Computed values

Task: estimate the r2SCAN ΔSCF on r2SCAN+rVV10 geometries result for a C atom (in C16H41N4Nb; bonded to 2 H, N and C; C-N 1.46 Å, C-C 1.53 Å; one of 5 alike) of reacted Nb(NtBu)(NEt2)3 (turned into C16H41N4Nb (with H2 from the slab, on O)) on α-cristobalite SiO2(101) slab with single (Q3) silanols at a coverage of 4.9 nm⁻² (adsorbate coverage of 0.61 per nm²) (remark: its lab check passed, but had no case like this; other products may be lower).
Answer: C 1s core-level binding energy (CLBE, from the surface's pre-adsorption vacuum level, aligned to one measured peak) 291.56 eV

Task: estimate the RPBE ΔSCF on r2SCAN+rVV10 geometries result for a C atom (in C2H5; bonded to 3 H and C) of the adsorbed product of the step ZnEt2 → ZnEt* + Et* on bare (0001)-oriented ruthenium surface (adsorbate coverage of 0.99 per nm²) (remark: its lab check passed, but had no case like this; the product may have lower forms).
Answer: EB(C 1s) (EF = 0, calibrated to one experimental line) 284.47 eV